DFT results

Compound	Symmetry	Case	measured	Theory	Remark	Calculated energy band gap [eV]
LuCuO3	Pnma	(100) surface, 6.1 Å film	-	HSE12s+SOC	-	2.14
LaScSe₂	-	(112̄0)-oriented slab, film thickness ~12 Å, plane indexed on the ordered lattice, Y replacing the outermost La atoms	-	PBEsol	-	0.00
disilicon carbide(100) surface	I4̄m2	4.9 Å thick film	-	HSE06	-	0.00
ordered K₂AgAuSe₀.₅S₁.₅	Imm2	-	-	HSE06	-	0.82
Ca₄PdAg(110) surface	P4/mcc	10.4 Å thick film	-	HISS	-	0.00
ordered Ba₀.₇₅Sr₀.₂₅O₂	Immm	-	-	DD-r²SCANH	-	5.44
AgCuGa₂Te₂Se₂	C2	-	-	BLYP	-	0.19
Sr₂PdAg(010) surface	P2₁/m	6.9 Å thick film	-	HSE06	-	0.00
MgSc₆Sn	P6̄m2	-	-	HSE06	-	0.00
ordered GaTe₀.₅S₀.₅	Cm	-	-	HSE06+D3(BJ)	-	1.34
Zr₃Sn	Pm3̄m	-	Zr3Sn (A15, Pm-3n): band gap = 0 eV (a metal, no gap)	HSE06	-	0.00
Ir₂PdGa₃	P4/mmm	-	-	HISS	-	0.00
VRuO3	P-1	(010) surface, 8.5 Å film	-	HSE06	doubtful: the run may have ended in a false, metastable or unconverged electronic or spin state	0.95
Sr₂Ga₃(001) surface	Cmcm	4.3 Å thick film	-	HSE06	-	0.00
TaV₃O₁₀	P1	-	-	vdW-DF	-	1.79
Sr5Au2O8	I4/mmm	-	-	HSE06	-	3.01
HfNbIn(110) surface	I4mm	17.5 Å thick film	-	PBEsol	-	0.00
ordered CdS₀.₅Se₀.₅(100) surface	Pmmn	7.8 Å thick film	-	HSE06	-	1.00
silver(I) sulfite(001) surface	P2₁/c	9.4 Å thick film	bulk Ag2SO3 (P21/c): optical gap = 3.31 eV (powder, UV-vis diffuse reflectance)	HSE06	-	3.79
FeSeS	P2₁3	-	-	LDA	doubtful: the result may owe much to the strain of another method's geometry	0.68
Ag₄In₅	C2/m	-	-	HISS	-	0.00
ZrCo₂As₂(100) surface	P4/nmm	5.9 Å thick film	-	PBEsol	-	0.00
GdZnAsO	P4/nmm	-	-	HSEsol	-	1.69
Pt₄Cu₅(100) surface	I4/mmm	7.9 Å thick film	-	r²SCAN	-	0.00
Ti₃ZnN	R3̄m	-	-	PBEsol	-	0.00
Y₄Ge₂N	I4/mmm	-	-	HSE06	-	0.00
La4SbS3	Pmmm	-	-	PBEsol	-	0.00
KCuH₂(110) surface	C2/m	8.3 Å thick film	-	HSE06	-	2.75
YCoSi(100) surface	P4/nmm	5.9 Å thick film	-	HSE06	-	0.00
Sr₂SbBr	I4₁/amd	-	-	GW (G₀W₀@r²SCAN)	-	2.12
zirconium disulphide	R3̄m	isolated sheet, number of layers: 2	bulk ZrS2 (P-3m1): band gap = 1.7 eV	HISS	-	2.31
Pt4Ni	I4/m	(110) surface, 8.6 Å film	-	LDA	-	0.00